DFT results

Task: estimate the r2SCAN result for AlTi (P4/mmm) (CuAu-type (L1₀) structure in equal triaxial tension (negative pressure)) (remark: run without spin, though a magnetic state lies lower at the highest stress).
Answer: hydrostatic tensile stress at a mean linear strain of 12% 20.7 GPa, hydrostatic tensile stress at a mean linear strain of 14% 21.4 GPa, hydrostatic tensile stress at a mean linear strain of 16% 21.6 GPa, hydrostatic tensile stress at a mean linear strain of 18% 21.5 GPa and hydrostatic tensile stress at a mean linear strain of 20% 21.1 GPa